Computed values

Within PBEsol, the band of the bend of OH bonded to Hf and Si (one mode per cell) at the reacting site after the step O-SiMe3* + HfCl4 → O-HfCl3* + SiMe3Cl (earlier: SiMe3(NMe2) binds at O-H and loses NMe2 as HNMe2) on OH-terminated α-cristobalite SiO2(101) with 4.9 single Si-OH groups per nm² (1.6 nm² cell) (remark: such values missed their lab check in r2SCAN+rVV10; the product may have lower forms) is found to have a harm. freq. of 1149 cm-1.
A gain peak (mostly the scissor of NH2 bonded to two Hf) in the infrared difference spectrum (after less before, reacting groups only, field normal to the surface, 20 cm-1 line width) of the step N-H* + HfCl4 → N-HfCl3* + HCl on aminated monoclinic HfO2(001) with 3.8 bridging NH2 and 3.8 bridging OH per nm² (1.1 nm² cell) was studied in r²SCAN+rVV10 (remark: such values missed their lab check in r2SCAN+rVV10; the product may have lower forms), where its harm. freq. equals 1579 cm-1.
Within PBEsol, the band of the torsion of SH2 bonded to Zn (one mode per cell) at the reacting site after the step S-H* + MoO2Cl2 → S-MoO2Cl* + HCl on H2S-covered zinc-blende ZnS(110) (one molecule per topmost Zn, degree of dissociation into SH and H equal to 1/3) (1.2 nm² cell) (remark: the product may have lower forms; less sure, as it couples to atoms that were held) is found to have a harm. freq. of 352 cm-1.
Within PBEsol, the band of the symmetric N-C stretch of CH3 bonded to N (mixed with the rock of CH3 bonded to N; the higher in wavenumber of 2 such; 2 modes per cell) at the reacting site after the step HfCp(NMe2)3 → Hf(C5H5)(NMe2)2* + NMe2* on p(2×2) buckled-dimer reconstruction of clean Si(100) (1.2 nm² cell) (remark: the product may have lower forms) is found to have an intensity-weighted mean harmonic frequency of 963 cm-1.
The complex formed by interstitial Ga and B at the Ga position (Ga_i–B_Ga) in alpha-GaN (charge 0, Cs symmetry, local vibrational mode: the 2nd highest of 4, mostly of atoms other than the defect's B) was studied in HSE06 at r²SCAN's lattice, where its harm. freq. equals 787 cm-1.
Within PBEsol, the band of the wag of NH2 bonded to Mo and N (one mode per cell) at the reacting site after the step N2H4 → NHNH2* + H* (N2H4 dissociates at a bond to H) on Mo(110), with half a layer of O in threefold hollows (2×1) (1.1 nm² cell) (remark: such values missed their lab check in r2SCAN+rVV10; the product may have lower forms) is found to have a harm. freq. of 1076 cm-1.
A gain peak (mostly the antisymmetric deformation of CH3 bonded to Al) in the infrared difference spectrum (after less before, reacting groups only, field normal to the surface, 20 cm-1 line width) of the step O-SiMe3* + AlMe3 → O-AlMe2* + SiMe4 (earlier: SiMe3(NMe2) binds at O-H and loses NMe2 as HNMe2) on surface-hydroxylated α-Al2O3(0001) with bridge-bonded OH at an areal density of 15.3 nm⁻² (1.4 nm² cell) was studied in r²SCAN+rVV10 (remark: such values missed their lab check in r2SCAN+rVV10; the product may have lower forms), where its harm. freq. equals 1467 cm-1.
Within rev-vdW-DF2, the band of the O-H stretch of weakly hydrogen-bonded OH bonded to Ga (one mode per cell) at the reacting site after the step O-ZrCl3* + H2O → O-ZrCl2(OH)* + HCl (earlier: ZrCl4 binds at O-H and loses Cl as HCl) on amorphous InGaZnO4 with 6.9 OH/nm² (1.2 nm² cell) (remark: such values missed their lab check in r2SCAN+rVV10; one small patch, and a learned potential made the glass; other bonds also changed, which the equation doesn't show; the product may have lower forms) is found to have a harm. freq. of 3595 cm-1.
Within HSE06 at r²SCAN's lattice, the complex formed by C at the O position and Al at the Hf position (CO–AlHf) in ordered Hf0.5Zr0.5O2 [Pc, No. 7] (polar orthorhombic phase, Hf and Zr in alternate (001) planes, charge 0, at a 3-fold site of O, C1 symmetry, local vibrational mode: the 2nd highest of 2) (remark: its lab check passed, but had no case like this; may lie within the host's longitudinal optical band) is found to have a harm. freq. of 831 cm-1.
Within PBEsol, the band of the antisymmetric deformation of CH3 bonded to three Ru (6 modes per cell) at the reacting site after the step AlMe2* → AlMe* + Me* (earlier: AlMe3 monomer dissociates at its bond to Me) on bare (0001)-oriented Ru (1.0 nm² cell) (remark: such values missed their lab check in r2SCAN+rVV10; one Me had left the Al atom beforehand, which the equation doesn't show; the product may have lower forms) is found to have an intensity-weighted mean harmonic frequency of 1223 cm-1.
Within r²SCAN+rVV10, a gain peak (mostly the N-H stretch of weakly hydrogen-bonded NH bonded to two Si; the 3rd highest in wavenumber of 3 such) in the infrared difference spectrum (after less before, reacting groups only, field normal to the surface, 20 cm-1 line width) of the step N-H* + HfCl4 → N-HfCl3* + HCl on β-Si3N4(10-10) surface terminated with 4.5 NH2 and 4.5 NH per nm² (1.3 nm² cell) (remark: such values missed their lab check in r2SCAN+rVV10; the product may have lower forms) is found to have a harm. freq. of 3470 cm-1.
The complex formed by Li in an interstitial position and Ag at the Zn position (Li_i–Ag_Zn) in wurtzite ZnO (charge +1, Cs symmetry, local vibrational mode: the 2nd highest of 5) was studied in HSE06 at r²SCAN's lattice (remark: its lab check passed, but had no case like this; may lie within the host's longitudinal optical band), where its harm. freq. equals 607 cm-1.
The complex formed by the As vacancy and C at the As position (VAs–CAs) in zinc-blende GaAs (charge +2, Cs symmetry, local vibrational mode: the highest of 3, mainly a stretch of Ga-C) was studied in r2SCAN, where its harm. freq. equals 629 cm-1, its harmonic frequency calculated in the 64-atom host supercell with one k-point equals 637 cm-1 and its harmonic frequency with ¹³C substituted for ¹²C at the defect C atom equals 606 cm-1.
Within HSE06 at r²SCAN's lattice, the complex formed by O at the C position and a C-on-Si antisite (OC–CSi) in 4H-SiC (4H polytype, charge +1, Cs symmetry, local vibrational mode: the 2nd highest of 3, mostly of atoms other than the defect's C and O, in a phonon gap) (remark: its lab check passed, but had no case like this) is found to have a harm. freq. of 711 cm-1.
Within r²SCAN+rVV10, the band of the symmetric N-H stretch of weakly hydrogen-bonded NH2 bonded to Al (2 modes per cell) at the reacting site after the step N-H* + N-Hf(NH2)3* → (N)2Hf(NH2)2* + NH3 (earlier: HfCl4 binds at N-H and loses Cl as HCl, then NH3 replaces the grafted group's Cl with NH2, releasing HCl (three times)) on AlN(10-10), with one NH2 on each top Al and one H on each top N (0.9 nm² cell) (remark: the product may have lower forms) is found to have an intensity-weighted mean harmonic frequency of 3488 cm-1 and a harmonic wavenumber after deuteration (H → D) of 2521 cm-1.
The complex formed by the O vacancy and Si at the Y position (VO–SiY) in cubic Y2O3 (charge +1, C1 symmetry, local vibrational mode: the 2nd highest of 3) was studied in r2SCAN (remark: its lab check passed, but had no case like this), where its harm. freq. equals 680 cm-1 and its harmonic wavenumber for ²⁸Si → ³⁰Si isotopic substitution at the Si atom of the defect equals 675 cm-1.